First-principles data

YCu2O4 in C2/c, Ag atom occupying a Cu lattice site, 1 in every 8 substituted by PBEsol+DMFT -> highest long-lived on-site d-electron moment in the paramagnetic (PM) phase 0.688 μ_B, largest instantaneous d-shell magnetic moment 0.901 μ_B
La2IrRhP2O2 in P-4m2, neutral O vacancy (site 1 of 2), 32-atom cell by PBEsol+DMFT -> highest long-lived on-site d-electron moment in the paramagnetic (PM) phase 0.142 μ_B, largest instantaneous d-shell magnetic moment 1.209 μ_B
ScRuCoP2 in I-4m2, (100) surface, 3.8 Å film by PBEsol+DMFT -> highest long-lived on-site d-electron moment in the paramagnetic (PM) phase 0.157 μ_B, largest instantaneous d-shell magnetic moment 1.470 μ_B, quasiparticle mass enhancement 1/Z 1.187
Pd4Ag in Immm by PBEsol+DMFT -> highest long-lived on-site d-electron moment in the paramagnetic (PM) phase 0.134 μ_B, largest instantaneous d-shell magnetic moment 0.710 μ_B, quasiparticle mass enhancement 1/Z 1.244
Cr2InTe4 in I41/amd by PBEsol+DMFT -> highest long-lived on-site d-electron moment in the paramagnetic (PM) phase 3.570 μ_B, largest instantaneous d-shell magnetic moment 3.757 μ_B
Sc2Pd2Sn in R-3m by PBEsol+DMFT -> highest long-lived on-site d-electron moment in the paramagnetic (PM) phase 0.012 μ_B, largest instantaneous d-shell magnetic moment 0.730 μ_B, quasiparticle mass enhancement 1/Z 1.004
PbBi3Fe3TiO12 in P1, neutral O vacancy defect (site 10 of 12), supercell of 40 atoms by PBEsol+DMFT (remark: not the ground state) -> highest long-lived on-site d-electron moment in the paramagnetic (PM) phase 4.727 μ_B, largest instantaneous d-shell magnetic moment 4.753 μ_B
FePtNi5 in R3m, Co atom occupying a Ni lattice site (site 3 of 5), 20% Co-doped by PBEsol+DMFT -> highest long-lived on-site d-electron moment in the paramagnetic (PM) phase 2.136 μ_B, largest instantaneous d-shell magnetic moment 2.540 μ_B